Calculated properties

Q: What does optB88-vdW//rev-vdW-DF2 give for the reaction H2* → 2 H* on Ru(10-15) precovered with 2.4 (EtCp) per nm² (1.69 nm² cell) (remark: not checked against measurements; it may split as it lands)?
A: The energy change of the surface reaction, each species adsorbed on its own is -0.71 eV.